Computed values

GaAs (F-43m), Be on Ga's site at the Ga core of the 30° Shockley partial, Burgers vector 1/6⟨112⟩, line along ⟨110⟩, glide plane (111), core structure: glide set, with its core atoms paired along the line, one defect per 16.0 Å of line by r²SCAN (remark: not checked against measurements; includes the potential of a charged line, which depends on the cell) -> transition level above the bulk valence band (+1/-1, at the core) 0.60 eV
Si (Fd-3m), interstitial Mo at the Lomer edge dislocation, Burgers vector 1/2⟨110⟩, line along ⟨110⟩, glide plane (001), core structure: 5/7 ring, one defect per 15.4 Å of line by r²SCAN (remark: not checked against measurements; the crystal between the cell's cores is strongly sheared) -> transition level above the bulk valence band (+1/0, in the bulk) 0.08 eV